DFT results

interstitial C near the SiO2/4H-SiC interfaces on both polar faces, 0.6 Å into the amorphous SiO2 from interface 2, the C face, (000-1), of 4H-SiC against SiO2, bonded to 1 C + 2 O at charge +2, bonded to 1 C + 1 H + 1 O + 1 Si at charge -2 by HSE06 hybrid DFT (remark: one site in one model; a metastable level; includes a wider rearrangement of the stack; this method missed its lab check; includes rebonding) => vertical transition level for charge +2 to +1 above the VBM of 4H-SiC 2.94 eV, structural relaxation energy after vertical charging, q = +2 to q = +1 1.98 eV, mass-weighted displacement ΔQ between charge states +2 and +1 10.4 amu^½ Å